Computed values

compound  case  method  remark  result
reaction ring-C6* → chain-C6* on Ni-terminated δ-Ni2Si(100) (axes b < a < c)  chain-C6: a chain of bare carbon atoms, ring-C6: a ring of bare carbon atoms  optB88-vdW//rev-vdW-DF2  the same calculation in rev-vdW-DF2 missed its lab check  activation energy (E<sub>a</sub>) relative to the adsorbed reactant state 0.26 eV
splitting of adsorbed NHN into adsorbed N<sub>2</sub> and one hydrogen adatom on the nitrogen-terminated (10-11) plane of epsilon-phase TaN  -  optB88-vdW//rev-vdW-DF2  the same calculation in rev-vdW-DF2 missed its lab check  activation energy (E<sub>a</sub>) relative to the adsorbed reactant state 1.37 eV
reaction Mo(C6H6)2* → Mo(cyclo[CCHCHCHCHCH])(C6H6)* + H* on Mo(110) precovered with 11.4 O per nm²  1.75 nm² surface supercell  optB88-vdW//rev-vdW-DF2  the same calculation in rev-vdW-DF2 missed its lab check on clean surfaces' barriers; includes a transfer of charge that depends on the cell, and is probably overstated; the layer has a lower arrangement that the search missed; the barrier may be too high, as the path starts above the reactants' lowest state; the layer rearranges into a higher form than its reference, and a lower one may exist  activation energy (E<sub>a</sub>) relative to the adsorbed reactant state 1.41 eV
surface reaction c-C6(ads) → chain-C6(ads) on Ir(211)  chain-C6: a chain of bare carbon atoms, ring-C6: a ring of bare carbon atoms  RPBE//rev-vdW-DF2  -  activation energy (E<sub>a</sub>) relative to the adsorbed reactant state 0.76 eV
SiH<sub>3</sub>Br_ads → SiH<sub>3</sub>_ads + Br_ads on silicon-terminated NbSi<sub>2</sub>(10-12)  -  rev-vdW-DF2  this method missed its lab check; it probably has a faster way to split  activation energy (E<sub>a</sub>) relative to the adsorbed reactant state 0.10 eV; E<sub>a</sub>,app (from the gas-phase reactant) -0.91 eV
NH<sub>2</sub>NH* → NHNH* + H* on Ru(10-11)  -  r2SCAN+rVV10//rev-vdW-DF2  the same calculation in rev-vdW-DF2 missed its lab check  activation energy (E<sub>a</sub>) relative to the adsorbed reactant state 0.80 eV
dissociation of adsorbed cyclo[C(CH<sub>2</sub>CH<sub>3</sub>)(SiCl)CHCHCHCH] into adsorbed EtCp and SiCl on the Si-terminated IrSi(011) surface (lattice parameters b < a < c)  -  optB88-vdW//rev-vdW-DF2  the same calculation in rev-vdW-DF2 missed its lab check  activation energy (E<sub>a</sub>) relative to the adsorbed reactant state 0.58 eV
the reaction cyclo[CH(O)CHCH2CH2CHCH]* → chd* + O* on Rh(211)  chd: 1,3-cyclohexadiene  RPBE//rev-vdW-DF2  -  activation energy (E<sub>a</sub>) relative to the adsorbed reactant state 0.51 eV